Formula & Method & Remark & Adatom migration barrier for hopping in the most favourable direction [eV] & ΔE$_{hop}$, second easiest direction [eV] & Activation energy for adatom exchange with a surface atom [eV] \\
\hline
isolated Mo adatom on Cu(110) under 3% biaxial compressive strain & r2SCAN+rVV10 & not checked against measurements; the adatom is metastable, as it's lower once it enters or rearranges the surface; the adatom is partly embedded, or the surface buckles under it & 0.156 & 1.256 & 0.185 \\